Calculated properties

compound  space group  functional  remark  E_f [eV per atom]  experiment
Pb3CdS4  P4/mmm  DFT-HSE06  doubtful: it includes the strain energy of another functional's geometry  -0.53  -
Rb5AgO2Te  P4/mmm  DFT-PBEsol  -  -1.00  -
Mg3Pd4Cd2  P-3m1  DFT (LDA)  doubtful: it includes the strain energy of another functional's geometry  -0.55  -
Sr3As2  P-3m1  PET-OMat-S (machine-learned potential)  doubtful: it relaxed to a cell whose proportions differ from the given one's by over 8%  -1.09  Sr3As2 (phase not stated): formation enthalpy = -147.3 kcal/mol, or -1.278 eV/atom (298 K)